First-principles data

Formula, Space group, Case, Functional, Remark, Result
α-cristobalite SiO2(101) with 4.9 single silanols per nm², -, "C atom (in C10H23MoN3; bonded to 3 H and N) of the adsorbed product of the step O-Mo(NtBu)2(NMe2)* + O → O-Mo(NtBu)2(NMeCH2)* + OH (earlier: Mo(NtBu)2(NMe2)2 binds at O-H and loses NMe2 as HNMe2), coverage 0.61 per nm²", r²SCAN ΔSCF on r²SCAN+rVV10 geometries, "its lab check passed, but had no case like this; the product may have lower forms", "core-level C 1s binding energy (from the vacuum level of the adsorbate-free surface, calibrated to one measured line) 291.79 eV"
clean (110) surface of tungsten, -, "C atom (in C2H6N; bonded to 3 H and N; one of 2 alike) of the adsorbed product of the step SiMe3* → SiMe2* + Me* (earlier: SiMe3(NMe2) dissociates at its bond to NMe2), coverage 0.88 × 10¹⁴ cm⁻²", r²SCAN ΔSCF on r²SCAN+rVV10 geometries, "its lab check passed, but had no case like this; the product may have lower forms", "core-level C 1s binding energy (from the Fermi level, calibrated to one measured line) 285.35 eV"
uncovered TiN(100) compared with amorphous SiO2 having an OH density of 4.1 nm⁻², -, "initial uptake of (2,4-dimethylpentadienyl)(ethylcyclopentadienyl)ruthenium after the inhibitor 3-hexyne (100 Pa; a full layer wherever it stays), 10 Pa precursor partial pressure", transition-state theory on rev-vdW-DF2//r²SCAN+rVV10 (no better than guessing on published processes), "this method missed its lab check on sticking probabilities; first steps on ideal surfaces, not a film's selectivity; one patch of a glass that a learned potential made; the limits are for a further step that takes 1 s or no time; the slab has a lower form; this approach missed its lab check on selectivity; uptake on SiO2 is rough; uptake on TiN(100) is rough", lower limit of log10 of the uptake rate on TiN(100) over that on SiO2 (150 °C) -10.3; lower limit of log10 of the uptake rate on TiN(100) over that on SiO2 (250 °C) -2.9; upper limit of log10 of the uptake rate on TiN(100) over that on SiO2 (150 °C) 2.4; upper limit of log10 of the uptake rate on TiN(100) over that on SiO2 (250 °C) 1.2
Pt substituting for one Si atom at a depth of 2.7 Å in Si-terminated IrSi(011), -, indexed with b < a < c, RPBE on rescaled rev-vdW-DF2 geometries, the same calculation in rev-vdW-DF2 missed its lab check on pure metals, "substitution energy (Pt taken from solid Pt, Si returned to solid Si) 3.04 eV"
low-density a-InGaZnO4 model with ρ = 4.75 g·cm⁻³, -, "O atom (neighbours Ga at 1.81 Å (which has 4 O), Zn at 1.98 Å (4 O), In at 2.14 Å (5 O); 3.23 Å from the defect) at an O vacancy holding one H (charge -1; as H on metal; the missing O was bonded to 2 In and 1 Ga; nearest metals Ga at 1.6 Å, In at 2.3 Å, Ga at 3.3 Å, In at 3.6 Å and In at 3.7 Å)", r2SCAN meta-GGA, "such values missed their lab check; a learned potential made the glass; metals trap two of the electrons, and in HSE06 such forms are almost never as stable as charge +1; the sign means little, as η is near 1", quadrupole coupling C_Q of ¹⁷O 4.77 MHz; field-gradient asymmetry η 0.94
Al(Me-amd)I2* → AlI2* + Me-amd* on Al/Sc-terminated Al3Sc(111), -, "Me-amd: N,N'-dimethylacetamidinate", optB88-vdW//rev-vdW-DF2, this method puts whole depositions too far uphill; an adsorbate has partly split, reaction energy (each species adsorbed separately) 0.21 eV
wurtzite ZnO, -, "Na_Zn–V_O complex, charge +1, atom: O with 3 Zn at 1.91 to 1.92 Å and 1 Na at 2.16 Å, 2.2 Å from the defect", PBEsol ΔSCF on r²SCAN geometries, such values missed their lab check, core-level O 1s binding-energy shift (relative to the perfect crystal) -0.37 eV
Co, #225, -, RPBE on rescaled PBEsol geometries, not checked against measurements, bulk ballistic conductance per area at 300 K (along [111]) 1.56 ×10¹⁵ S/m²
gaseous SiMe2F, -, name: fluorodimethylsilicon, ωB97M-V//ωB97X-D3(BJ), -, Si 3p share of the orbital emptied by vertical ionization 55 %; Si 3s share of the orbital emptied by vertical ionization 16 %; C 2p share of the orbital emptied by vertical ionization 9 %; H 1s share of the orbital emptied by vertical ionization 7 %; F 2p share of the orbital emptied by vertical ionization 6 %; share of the orbital emptied by vertical ionization that lies outside the free atoms' occupied shells 5 %
H interstitial in a TiN(001)/amorphous HfO2/TiN(001) stack containing 5.2 additional O per nm², -, "3.2 Å into the electrode, measured from interface 1, 8.6×10¹³/cm²", HSE06 hybrid DFT, one site in one model, Bader charge of the H atom -0.39 e
an antiparallel bilayer of HfSe2 sliding from AbC AcB to AbC BaC stacking, -, "sites lettered from the bottom, anions in capitals", r²SCAN+rVV10, not checked against measurements, change in the electrostatic potential step (vacuum above minus below) -119.9 mV; switchable 2D polarization (half the magnitude of the change in the vertical dipole per area) 0.531 pC/m; interlayer binding energy 16.52 meV/Å²; sliding barrier 12.94 meV per unit cell; sliding barrier per area 1.064 meV/Å²; peak interlayer shear stress 247 MPa
gas-phase reaction Si(CH3)3(NHSi(CH3)3) + SiH(OSiH3)3 → SiH(CH3)3 + Si(CH3)3(NHSi(OSiH3)3), -, second reactant: a molecular model of a hydride; surface modeled: silica, r²SCAN-D4//ωB97X-D3(BJ), not checked against measurements, reaction enthalpy at 298 K -25.3 kJ/mol